Compound  Case  Theory  Remark  Infrared band strength per cell for out-of-plane polarisation [km/mol]
bare α-quartz SiO2(0001), closed by siloxane bridges  band of the symmetric C-H stretch of CH3 bonded to N (2 modes per cell) at the reacting site after the step SiMe3(NMe2) → SiMe3* + NMe2*, 1.4 nm² cell  r2SCAN+rVV10  not checked against measurements; the product may have lower forms  44